revPBE0 gives orthorhombic As5GaIn4 (Imm2, #44) a computed minimum direct band gap of 0.982 eV. In experiments on Ga0.2In0.8As (alloy, F-43m), the band gap is 0.51 eV (film, 300 K, direct; epitaxial single crystal on (100) GaAs, n = 1e17-1e18 cm-3, electroreflectance).
rVV10 predicts that TiAs2O6Br2 (P-3) has a me* of 1.01 m0.
MS2 predicts that trigonal CdPbS3Sn (P3m1, #156) has a mh* (harmonic average over directions) of 0.488 m0.
r2SCAN gives triclinic Ga3InS2Se4 (P1, #1) a me* of 0.19 m0.
LDA predicts that trigonal Cd3Ga2 (P-3m1, #164) has a computed bandgap of 0.00 eV.
GW (G0W0@r2SCAN) gives monoclinic Ca6S5Te (C2/m, #12) a computed minimum direct band gap of 4.356 eV.
M06-SX predicts that cubic MgPdRhY (F-43m, #216) has a computed bandgap of 0.00 eV.
LDA gives trigonal CsO8S2Sc (P-3m1, #164) a formation energy of -2.41 eV atom⁻¹. In the lab, CsO8S2Sc (trigonal, anhydrous alum type, P321) shows a formation enthalpy of -619.4 kcal/mol (298 K, solution calorimetry).